211 MAX phase Ti₂AlC / PBEsol / density of states within about 0.2 eV of the Fermi energy 0.343 states/eV per atom
CdSnP₂ (space group R3m), +1.5% strain along the [0001] axis, no transverse cell relaxation / PBEsol / density of states within about 0.2 eV of the Fermi energy 0.147 states/eV per atom / strain-induced change in total energy 1.694 meV atom⁻¹ / uniaxial normal stress (compression negative) 1.530 GPa
HfAs (space group Fm3̄m) / RPBE / density of states within about 0.2 eV of the Fermi energy 0.484 states/eV per atom / mean Fermi velocity ⟨v_F⟩ 8.012 10⁵ m/s / Hill shear modulus 55.37 GPa / E_Hill 144.1 GPa / stiffness matrix element C11 291.1 GPa / stiffness matrix element C12 35.29 GPa
Ga₂Ni₂Sn (space group P4/mbm), constrained to the Hf₂Ni₂Sn lattice / PBEsol / density of states within about 0.2 eV of the Fermi energy 0.710 states/eV per atom
ordered Ta₀.₂₅Nb₀.₇₅C (space group R3̄m) / PBEsol / density of states within about 0.2 eV of the Fermi energy 0.358 states/eV per atom / Hill shear modulus 221.1 GPa / E_Hill 541.2 GPa / stiffness matrix element C11 607.1 GPa / stiffness matrix element C12 166.6 GPa / stiffness matrix element C13 206.4 GPa
Zr2NbN3 (space group P-3m1), +1% biaxial strain in the (0001) plane / LDA / density of states within about 0.2 eV of the Fermi energy 0.372 states/eV per atom
rock salt HfN (space group Fm3̄m) / LDA / density of states within about 0.2 eV of the Fermi energy 0.302 states/eV per atom / mean Fermi velocity ⟨v_F⟩ 10.99 10⁵ m/s
VSSe (space group P-6m2) / r2SCAN+rVV10 / density of states within about 0.2 eV of the Fermi energy 0.236 states/eV per atom / spin polarisation near the Fermi level -28.09 % / largest local spin magnetic moment μ_spin 1.030 μB
AlTiGeN (space group P6̄m2), under 3 GPa pressure / LDA (remark: doubtful) / density of states within about 0.2 eV of the Fermi energy 0.293 states/eV per atom
SrNi₂BiP (space group I4mm) / r²SCAN / density of states within about 0.2 eV of the Fermi energy 0.772 states/eV per atom
ordered Ta₀.₅Nb₀.₅Co₃ (space group P4/mmm), (001)-plane biaxial strain: -0.8% / LDA / density of states within about 0.2 eV of the Fermi energy 1.026 states/eV per atom
ZrSSe (space group R3m) / LDA / density of states within about 0.2 eV of the Fermi energy 0.188 states/eV per atom / mean Fermi velocity ⟨v_F⟩ 1.843 10⁵ m/s
InGaAsI (space group P6̄m2) / LDA (remark: doubtful: it relaxed to a cell whose proportions differ from the given one's by over 8%) / density of states within about 0.2 eV of the Fermi energy 0.461 states/eV per atom
Sc₃GaB (space group Pm3̄m), under 6 GPa pressure / PBEsol / density of states within about 0.2 eV of the Fermi energy 1.169 states/eV per atom
La (space group Im3̄m) / PBEsol / density of states within about 0.2 eV of the Fermi energy 2.809 states/eV per atom / mean Fermi velocity ⟨v_F⟩ 3.090 10⁵ m/s
CrSe₂, isolated sheet / LDA / density of states within about 0.2 eV of the Fermi energy 0.884 states/eV per atom / spin polarisation near the Fermi level 89.02 % / largest local spin magnetic moment μ_spin 2.267 μB